1. Ti₂GdLiO₆ (No. 36): r²SCAN lowest zone-centre optical mode frequency 72 cm⁻¹
2. FeTaO4 (P21/c): r2SCAN+U lowest zone-centre optical mode frequency 59 cm⁻¹
3. Sr₂B₆O₁₁ (No. 2): r2SCAN+rVV10 lowest zone-centre optical mode frequency 47 cm⁻¹, frequency of the highest optical mode at the Γ point (LO–TO splitting included) 1643 cm⁻¹
4. AuRb₂As (No. 63): r2SCAN+rVV10 lowest zone-centre optical mode frequency 42 cm⁻¹, frequency of the highest optical mode at the Γ point (LO–TO splitting included) 222 cm⁻¹
5. ZrRb₂As₂ (No. 72): r2SCAN+rVV10 lowest zone-centre optical mode frequency 44 cm⁻¹, frequency of the highest optical mode at the Γ point (LO–TO splitting included) 295 cm⁻¹
6. PHF₄ (No. 14): r2SCAN+rVV10 lowest zone-centre optical mode frequency 24 cm⁻¹, frequency of the highest optical mode at the Γ point (LO–TO splitting included) 2632 cm⁻¹
7. wurtzite MgS: r2SCAN+rVV10 lowest zone-centre optical mode frequency 91 cm⁻¹, frequency of the highest optical mode at the Γ point (LO–TO splitting included) 440 cm⁻¹, mean polar phonon frequency 337 cm⁻¹
8. TiTa4Fe6Sb5 (I-4): r²SCAN lowest zone-centre optical mode frequency 97 cm⁻¹, maximum phonon frequency ω_max at the Gamma point (no NAC) 305 cm⁻¹